Relaxed structures from a DFT study of one impact of a neutral 50 eV Ar atom on α-cristobalite SiO2(101) with 4.9 single silanols per nm², after adding 2.5 HCl per nm²; incident along the normal, on a line that passes 1.64 Å from O 0.3 Å below the top and 1.97 Å from H at the top

They can include metastable forms, forms that only their symmetry keeps from distorting, and reference structures, such as a clean host or a free molecule. Many lattices were held, and may come from another functional. Learned potentials proposed many of the starting structures, and made any amorphous part.

A slab after an impact (1 Ar, 4 Cl, 20 H, 64 O and 32 Si atoms), relaxed in r2SCAN with the first 40 atoms held:
121
Lattice="-2.0524 12.6918 0 -12.8567 0 0 0 0 25.4" pbc="T T F"
H -5.777 2.814 2
H -9.504 5.987 2
H -13.231 9.16 2
H -4.102 12.333 2
H -11.127 0.184 2.474
H -1.997 3.357 2.474
H -5.725 6.53 2.474
H -9.452 9.703 2.474
O -6.996 1.102 3.332
O -10.724 4.275 3.332
O -1.594 7.448 3.332
O -5.321 10.621 3.332
Si -6.268 2.542 3.355
Si -9.995 5.715 3.355
Si -13.722 8.888 3.355
Si -4.593 12.061 3.355
Si -10.603 0.295 3.843
O -3.59 0.518 3.773
Si -1.473 3.467 3.843
O -7.317 3.691 3.773
Si -5.201 6.64 3.843
O -11.045 6.864 3.773
Si -8.928 9.813 3.843
O -1.915 10.037 3.773
O -12.857 2.816 3.898
O -3.727 5.989 3.898
O -7.455 9.162 3.898
O -11.182 12.335 3.898
Si -7.625 0.017 4.345
O -10.474 1.84 4.29
Si -11.352 3.19 4.345
O -1.344 5.013 4.29
Si -2.223 6.363 4.345
O -5.071 8.186 4.29
Si -5.95 9.536 4.345
O -8.799 11.358 4.29
O -5.051 2.577 4.414
O -8.778 5.75 4.414
O -12.506 8.923 4.414
O -3.376 12.096 4.414
Si -3.752 1.73 4.797
O -13.622 12.159 4.846
O -2.434 2.63 4.86
Si -7.466 4.895 4.858
O -6.165 5.836 4.859
Si -11.215 8.063 4.862
O -9.921 9.038 4.861
Si -2.104 11.231 4.875
O -5.719 10.057 5.819
O -11.359 3.626 5.934
O -2.296 6.905 5.886
O -7.101 0.449 6.056
O -4.187 1.161 6.241
O -7.543 4.261 6.344
O -11.441 7.513 6.366
O -2.435 10.805 6.397
Ar -1.177 4.37 6.662
O -7.328 11.422 6.676
Si -5.349 0.281 6.843
O -11.438 12.091 7.05
Si -6.364 10.206 7.383
Si -8.039 0.115 7.49
Si -11.659 3.464 7.547
Si -2.547 6.74 7.501
O -7.039 8.722 7.475
Si -6.885 4.628 7.802
Si -10.984 8.12 7.818
O -12.839 2.382 7.882
O -5.392 3.945 7.893
O -3.318 5.353 7.863
O -9.387 7.865 7.882
O -11.616 9.638 7.859
Si -2.381 11.478 7.891
O -1.227 0.172 8.039
O -7.072 6.227 8.025
O -3.393 7.99 8.038
O -4.868 10.237 8.042
O -8.181 1.556 8.111
O -2.768 2.643 8.061
O -13.644 11.721 8.069
O -11.93 4.897 8.247
Si -12.165 11.125 8.19
O -10.321 2.924 8.266
O -1.113 6.73 8.253
Si -7.834 7.642 8.33
O -5.476 0.675 8.407
Si -1.388 1.769 8.471
Si -3.82 3.922 8.454
O -9.393 11.733 8.464
O -7.87 3.967 8.911
Si -3.876 9.296 8.869
Si -8.897 2.736 8.954
Si -12.685 6.107 9.017
O -2.646 10.358 9.04
O -6.993 10.76 9.024
O -11.625 7.331 9.071
Si -7.967 11.98 9.255
O -1.475 1.893 10.095
O -3.891 3.915 10.073
Cl -11.758 11.485 10.163
O -4.442 8.744 10.281
Cl -7.801 7.842 10.36
O -9.018 2.383 10.538
H -3.197 3.384 10.501
O -13.083 5.533 10.477
H -0.784 1.474 10.631
H -5.221 9.201 10.634
O -8.194 12.481 10.793
H -9.793 1.928 10.948
H -13.649 6.074 11.045
H -8.747 11.959 11.41
H -6.414 1.387 11.509
H -7.737 2.282 11.509
O -6.959 1.984 12.102
Cl -11.031 1.184 12.57
H -7.419 1.237 12.745
H -9.9 0.529 12.949
Cl -10.232 12.493 13.405
H -8.249 0.458 15.819
O -8.134 0.812 16.72
H -7.238 0.528 16.96
